Hf$_2$TiC$_3$ (No. 164), (10-10)-oriented surface, 8.3 Å film by DFT-LDA (remark: doubtful: it includes the strain energy of another functional's geometry) -> surface energy 4.2 J/m²
antifluorite Na$_2$Te, (111)-oriented surface, 8.4 Å film by GGA-PBE (remark: doubtful: it includes the strain energy of another functional's geometry) -> surface energy 0.2 J/m²
Sc$_2$V (No. 187), (11-20)-oriented surface, 7.0 Å film by PET-OMat-S (machine-learned potential) -> surface energy 1.3 J/m²
LuOF (No. 166), (0001)-oriented surface, 18.6 Å film by LDA (VWN) (remark: doubtful: it includes the strain energy of another functional's geometry) -> surface energy 1.4 J/m²